DFT results

Te-site-doped 2H-MoTe$_{2}$ (P63/mmc) with an atomic ratio N/(Te + N) of 1.56% (4.1×10²⁰ cm⁻³) (non-SOC calculation, bulk layered phase, ordered array of charge-neutral dopants, undoped lattice constants from r2SCAN+rVV10) was studied in r2SCAN on r2SCAN+rVV10 geometries (remark: not checked against measurements; its carriers are neither clearly free nor bound), where its energy of the K conduction valley above the CBM, undoped host equals 0.139 eV, its doped-minus-undoped energy of the conduction valley at K relative to the conduction band edge equals -0.085 eV and its E$_{v}$ − E$_{v}$,K (undoped host) equals 0.071 eV.

2H-MoTe2 (P63/mmc) with W on 4.17% of the Mo sites (5.4×10²⁰ cm⁻³) (bulk layered crystal, periodic array of neutral dopants, at the undoped r2SCAN+rVV10 lattice, no spin-orbit coupling) was studied in HSE06 on r2SCAN+rVV10 geometries (remark: not checked against measurements), where its energy of the K conduction valley above the CBM, undoped host equals 0.176 eV, its doped-minus-undoped energy of the conduction valley at K relative to the conduction band edge equals -0.001 eV, its E$_{v}$ − E$_{v}$,K (undoped host) equals 0.052 eV and its change on doping of the energy by which the K valence valley sits below E$_{V}$ equals -0.006 eV.